Calculated properties

| crystal | symmetry | functional | wavenumber of the lowest-lying optical phonon at the Brillouin zone centre (negative if imaginary) [cm-1] |
|---|---|---|---|
| Ta4RuCo4Ni | P4/mmm | PET-OMat-S (machine-learned potential) | 52.87 |